First-principles data

Task: estimate the BEEF-vdW result for a sheet of Ta2W3S8Se2 in Cm (1 layer).
Answer: ionization potential 6.0 eV

Task: estimate the r²SCAN+rVV10 result for the (11$\bar{2}$0) surface plane of RbMnVCl$_6$ in P312 (12.6 Å film).
Answer: ionization potential 6.3 eV